First-principles data

Task: estimate the r2SCAN result for Al₃CuRh₂Hf₃ in #189.
Answer: N(E_F) including spin-orbit coupling 0.26 per eV per atom and cohesive energy per atom with spin-orbit coupling (SOC) 5.57 eV atom⁻¹

Q: What does r2SCAN give for InPdRuZr in #216?
A: The lightness (L*) is 74, the redness (a*) is -1, the b* is -2 and the C* value in CIELAB color space is 2.

Q: What does r2SCAN give for GaNi₁₂Ge₃ in #123?
A: The DOS at E_F is 0.55 per eV per atom.

Task: estimate the r2SCAN result for Pd₂MgYAs₂ in #194.
Answer: unscreened Drude plasma energy 4.40 eV, minimum unscreened plasma energy over polarizations 3.35 eV, lowest plasmon frequency 14.37 eV, opaque-surface solar absorptance α_sol 53 %, daylight transmission at 10 nm thickness 41 % and bandwidth of hyperbolic dispersion 0.00 eV

Task: estimate the r2SCAN result for GaAm3O6 in Cmc21.
Answer: electron DOS effective mass 21 m0, electron effective density of states (Nc) at 300 K 2.3e+21 cm^-3, energy separation to the next conduction band of the same spin 0.00 eV, separation between E_c↑ and E_c↓ 1.27 eV, m_h 3.5 m0 and density of states effective mass of holes 2.1 m0

Q: What does r2SCAN give for GaInCu₂Ni₂Ti₂ in #115?
A: The E_form is -0.35 eV atom⁻¹.

Task: estimate the r2SCAN+rVV10 result for Y8SiTe4S3 in R-3m.
Answer: DOS-weighted average of E − E_F over occupied Te 5p states -4.04 eV, number of 3p electrons per sulfur atom in filled states 4.6 and DOS-weighted average of E − E_F over occupied S 3p states -5.48 eV

Q: What does r2SCAN+rVV10 give for C₁₀H₁₀O₃ in #2?
A: The mean net atomic charge of C from Bader analysis is 0.24 e, the mean net atomic charge of H from Bader analysis is 0.12 e and the mean net atomic charge of O from Bader analysis is -1.22 e.

Task: estimate the r2SCAN+rVV10 result for C₃₄H₂₂N₄O₈ in #2.
Answer: energy separation ΔE to the next valence band 0.35 eV

Task: estimate the r2SCAN+rVV10 result for C6H2O2N2Cl2 in P-1.
Answer: C45 1.5 GPa, C46 -1.0 GPa and C56 -1.9 GPa

Task: estimate the r2SCAN result for CoScLuSi₂ in #12.
Answer: worst-axis resistivity scaling figure of merit ρ_0 × λ 76.7 ×10⁻¹⁶ Ω m² and charge-current spin polarization P_j 29 %

Q: What does r2SCAN give for Zn₂IrLa in #63?
A: The lanthanum 5d density of states at the Fermi energy per eV per lanthanum atom is 0.71, the lanthanum 4f density of states at the Fermi energy per eV per lanthanum atom is 0.13, the iridium 5d density of states at the Fermi energy per eV per iridium atom is 0.46 and the zinc 3d density of states at the Fermi energy per eV per zinc atom is 0.011.